Computed values

A neutral Ca vacancy in Ca2Zn4Ga3Si (space group P-4m2) (30-atom cell) was studied in HSE06 (remark: doubtful), where its density of states within about 0.4 eV of the Fermi energy equals 0.291 states/eV per atom.

P substituting for S (site 1 of 2) in Cu2CdGeS3Te (space group Cm) (1 in 12) was studied in HSE06 (remark: doubtful: it includes the strain energy of another functional's geometry), where its energy of substitution equals 1.6 eV.